tetragonal InY₂CaN (P4/mmm)
functional: DFT (PBEsol)
ΔH_f: -1.02 eV atom⁻¹

Sr2MnCu3As4 (P-4m2)
functional: AM05
remark: not the ground state; doubtful: it includes the strain energy of another functional's geometry
ΔH_f: -0.50 eV atom⁻¹

YZrP2 (R-3m)
functional: r2SCAN+SOC
remark: doubtful: it includes the strain energy of another functional's geometry
ΔH_f: -1.71 eV atom⁻¹

monoclinic Pb₈ScZr₇ (Cm)
functional: DFT (r2SCAN)
ΔH_f: -0.23 eV atom⁻¹